DFT results

| crystal | space group | case | functional | remark | result | observed |
|---|---|---|---|---|---|---|
| FeMnYSi2 | I-4m2, no. 119 | - | optB86b-vdW+U | - | total magnetic moment per atom 0.55 μ_B/atom | - |
| SnTa3 | Pm-3n, no. 223 | -3.6% equibiaxial strain in (001), other strain components zero | optB88-vdW | - | density of electronic states g(E) within roughly 0.2 eV on either side of the Fermi level 1.119 states/eV per atom; strain energy per atom 67.97 meV atom⁻¹; mean in-plane normal stress in the tension-positive convention -18.00 GPa | - |
| Sn2HfGeO8 | Immm, no. 71 | - | r2SCAN meta-GGA | - | calculated lowest direct band-gap energy E_dir 2.225 eV | - |
| GaLuCaSi | Amm2, no. 38 | in the CaLaGaSi lattice | DFT (PBEsol) | - | dimensionless electron–phonon coupling λ_el-ph 0.517; average distance an electron travels between collisions at room temperature 3.090 nm | - |
| Al3BP3As | Pmm2 | - | DFT (PBEsol) | doubtful | total (electronic + ionic) dielectric constant 11.7 | - |
| 2H-WSe2 | P63/mmc, no. 194 | - | DD-RSH-CAM | - | calculated band gap E_g 1.45 eV | band gap 1.2 eV (n-type) |
| trigonal BaSi2 | P-3m1 | - | SCAN | - | density of electronic states g(E) within roughly 0.2 eV on either side of the Fermi level 0.275 states/eV per atom; average v_F 5.741 10⁵ m/s | - |
| Nb4B2SnTe | P-6m2, no. 187 | uniaxial [11-20] strain of -1.2% | r2SCAN meta-GGA | - | lattice constant a 3.415 angstrom; c-axis length 13.22 angstrom; mass per unit volume 8.008 g/cm³; mean NN distance 2.434 angstrom; shortest B–neighbor distance in the first coordination shell 2.272 angstrom; largest B–ligand distance in the first coordination shell 2.293 angstrom | - |